Simulation summary

r2SCAN gives ZnZr$_2$ (I4/mmm) (remark: without LO-TO splitting) a maximum zone-center phonon frequency (no LO-TO splitting) of 203 cm-1.
PBEsol predicts that ordered Mg$_{0.5}$Zn$_{0.5}$Hf$_{0.5}$Ti$_{0.5}$N$_2$ (P2/m) (-1.2% biaxial strain in the (001) plane) (remark: without LO-TO splitting) has a maximum zone-center phonon frequency (no LO-TO splitting) of 699 cm-1.